Calculated properties

Compound & Symmetry & System & Functional & Calculated energy band gap [eV] \\
\hline
cubic FePtNi6 intermetallic & Fm-3m, cubic & (111) biaxial strain, ε = +1% & DFT-PBE & 0.00 \\